Simulation summary

We ran HSE06 hybrid DFT on GaZn₂SbN₄ (Pmn2₁, orthorhombic) and found that its calculated energy band gap is 1.76 eV.
We ran r2SCAN meta-GGA on Zr₂Y₂Ba₃Si₁₆N₂₈ (Pm, monoclinic) and found that its net magnetic moment μ is 0.00 μB per atom.